Simulation summary

NbAl3 (I4/mmm), D022 structure, in tension along [101], other stresses relaxed by r2SCAN → true axial stress σ<sub>t</sub> under 1% tensile strain 2.64 GPa, true axial stress σ<sub>t</sub> under 2.5% tensile strain 6.26 GPa, true axial stress σ<sub>t</sub> under 5% tensile strain 11.5 GPa, true axial stress σ<sub>t</sub> under 7.5% tensile strain 15.7 GPa, true axial stress σ<sub>t</sub> under 10% tensile strain 18.9 GPa, true axial stress σ<sub>t</sub> under 12.5% tensile strain 21.1 GPa
Ga1 P1 (No. 216), primary knock-on gallium atom, 11.9 eV PKA bonded to 4 P, 144-atom supercell, 0 K, recoil along [0.34 0.92 -1], 49° from the direction to a bonded neighbor, impact parameter 1.0 Å relative to the Ga atom 3.7 Å ahead, single trajectory by r2SCAN molecular dynamics → t(E<sub>pot</sub>,max) 193.7 fs, recoil atom displacement at peak potential energy 3.77 Å, shortest Ga-Ga interatomic distance in the supercell during the trajectory 2.18 Å, minimum Ga–P distance reached in the cell 2.01 Å, shortest P-P interatomic distance in the supercell during the trajectory 3.20 Å